DFT results

r2SCAN meta-GGA gives Zr₃Ti₃GaBiSb (P6̄, hexagonal) a reflectance at 589 nm of 49.14 %, a refractive index at 589 nm of 2.722, an extinction coefficient at 589 nm of 2.748, a refractive index at 193 nm of 2.128 and an extinction coefficient at 193 nm of 2.382. DFT (PBEsol) predicts that V₁₂Cr₂FeRu (I4/mmm, tetragonal) has a reflectance at 589 nm of 63.03 %. DFT (PBEsol) gives TaTiNb₄Ge₄ (P4/m, tetragonal) a reflectance at 589 nm of 52.31 %, a refractive index at 589 nm of 3.110, a refractive index at 193 nm of 2.269 and an extinction coefficient at 193 nm of 2.862. v2-sregTM gives SrIr₂In₂ (Fmmm, orthorhombic) a reflectance at 589 nm of 55.34 %, a refractive index at 589 nm of 2.792, an extinction coefficient at 589 nm of 3.260, a refractive index at 193 nm of 1.637 and an extinction coefficient at 193 nm of 1.747. DFT (PBEsol) gives TiCu2Al (Fm-3m) a reflectance at 589 nm of 40.57 %, a refractive index at 589 nm of 2.879, an extinction coefficient at 589 nm of 2.081, a refractive index at 193 nm of 1.194 and an extinction coefficient at 193 nm of 2.426. r2SCAN meta-GGA gives Pb₂BaBN₃ (P4/mmm, tetragonal) a reflectance at 589 nm of 33.47 %, a refractive index at 589 nm of 3.474, an extinction coefficient at 589 nm of 0.933, a refractive index at 193 nm of 1.328 and an extinction coefficient at 193 nm of 1.425. DFT (PBEsol) gives a neutral Cd vacancy (VCd) in CdO (Pm3̄n, cubic) (calculated in a cell of 24 atoms) a reflectance at 589 nm of 9.583 %, a refractive index at 589 nm of 1.713, an extinction coefficient at 589 nm of 0.467, a refractive index at 193 nm of 1.682 and an extinction coefficient at 193 nm of 0.536. HSE06 hybrid DFT gives Ge₃NO₄F₃ (R3, rhombohedral) a reflectance at 589 nm of 8.883 %, a refractive index at 589 nm of 1.849, an extinction coefficient at 589 nm of 0.000, a refractive index at 193 nm of 1.939 and an extinction coefficient at 193 nm of 0.780. DFT (PBEsol) predicts that ordered Al₁.₅In₀.₅Cu (Fmm2, orthorhombic) has a reflectance at 589 nm of 76.33 %, a refractive index at 589 nm of 3.034, an extinction coefficient at 589 nm of 5.915, a refractive index at 193 nm of 0.495 and an extinction coefficient at 193 nm of 2.086. r2SCAN meta-GGA predicts that W₂CoPt₅ (Amm2, orthorhombic) has a reflectance at 589 nm of 61.15 %, a refractive index at 589 nm of 4.442, an extinction coefficient at 589 nm of 4.015, a refractive index at 193 nm of 1.332 and an extinction coefficient at 193 nm of 2.171. r2SCAN meta-GGA gives Al at the O position (AlO) in SrRu₂O₆ (P3̄1m, trigonal) (with 16.7% aluminum) (remark: doubtful: two programs disagree under PBEsol) a reflectance at 589 nm of 45.87 %, a refractive index at 589 nm of 1.866, an extinction coefficient at 589 nm of 2.361, a refractive index at 193 nm of 1.809 and an extinction coefficient at 193 nm of 1.083. DFT (PBEsol) predicts that Y₃AuZn₂ (P4/mmm, tetragonal) has a reflectance at 589 nm of 57.26 %, a refractive index at 589 nm of 2.498, an extinction coefficient at 589 nm of 3.337, a refractive index at 193 nm of 1.518 and an extinction coefficient at 193 nm of 2.097. r2SCAN meta-GGA gives Fe at the W position (FeW) in WO₃ (P4/nmm, tetragonal) (with 25% iron) (remark: doubtful: two programs disagree under PBEsol) a reflectance at 589 nm of 23.76 %, a refractive index at 589 nm of 2.638, an extinction coefficient at 589 nm of 0.779, a refractive index at 193 nm of 0.856 and an extinction coefficient at 193 nm of 1.506. G0W0+BSE gives orthorhombic Bi₂SiO₅ (Cmc2₁, orthorhombic) a reflectance at 589 nm of 13.98 % and a refractive index at 589 nm of 2.195. DFT (PBEsol) gives a neutral O interstitial defect (Oᵢ) in TaMoCN (P3̄m1, trigonal) (calculated in a cell of 32 atoms) a reflectance at 589 nm of 55.89 %, a refractive index at 589 nm of 3.514, an extinction coefficient at 589 nm of 3.389, a refractive index at 193 nm of 2.265 and an extinction coefficient at 193 nm of 2.021. DFT (PBEsol) predicts that Ti₃Nb₃Pt₂ (R32, rhombohedral) has a reflectance at 589 nm of 70.92 %, a refractive index at 589 nm of 3.118, an extinction coefficient at 589 nm of 5.093, a refractive index at 193 nm of 1.228 and an extinction coefficient at 193 nm of 2.617. r2SCAN meta-GGA gives ordered Sr₀.₅Ca₀.₅Ir₂In₂ (Cmmm, orthorhombic) a reflectance at 589 nm of 56.79 %, a refractive index at 589 nm of 2.835, an extinction coefficient at 589 nm of 3.397, a refractive index at 193 nm of 1.426 and an extinction coefficient at 193 nm of 1.717. DFT (PBEsol) gives KIn₂ClBr₂ (I4/mmm, tetragonal) a reflectance at 589 nm of 22.18 %, a refractive index at 589 nm of 2.726, an extinction coefficient at 589 nm of 0.359, a refractive index at 193 nm of 1.528 and an extinction coefficient at 193 nm of 1.177. r2SCAN meta-GGA predicts that Sb substituting for Hg in HgTe (F-43m) (6.25% Sb) (remark: doubtful: the k-mesh, or the interpolation on it, may be too coarse) has a reflectance at 589 nm of 32.67 %, a refractive index at 589 nm of 2.937 and an extinction coefficient at 589 nm of 1.396. DFT (PBEsol) predicts that Hf₃Ru₂NiGa₂Al (Amm2, orthorhombic) has a reflectance at 589 nm of 50.93 %, a refractive index at 589 nm of 3.242, an extinction coefficient at 589 nm of 2.904, a refractive index at 193 nm of 1.227 and an extinction coefficient at 193 nm of 2.299. HSE06 hybrid DFT gives ZrS (I4₁md, tetragonal) a reflectance at 589 nm of 51.27 %, a refractive index at 589 nm of 3.511, an extinction coefficient at 589 nm of 2.911, a refractive index at 193 nm of 2.254 and an extinction coefficient at 193 nm of 1.907. DFT (PBEsol) predicts that BaSrAgB2S6 (Cm) has a reflectance at 589 nm of 14.30 %, a refractive index at 589 nm of 2.184, an extinction coefficient at 589 nm of 0.235, a refractive index at 193 nm of 2.154 and an extinction coefficient at 193 nm of 1.626. rMS-RPBEl predicts that Hf₂IrSi₂ (P4/mbm, tetragonal) has a reflectance at 589 nm of 49.38 %, a refractive index at 589 nm of 4.522, an extinction coefficient at 589 nm of 2.289, a refractive index at 193 nm of 2.368 and an extinction coefficient at 193 nm of 2.468. DFT (PBEsol) predicts that IrPb4 (P4/nbm) has a reflectance at 589 nm of 64.44 %, a refractive index at 589 nm of 2.993, an extinction coefficient at 589 nm of 4.210, a refractive index at 193 nm of 0.681 and an extinction coefficient at 193 nm of 2.136.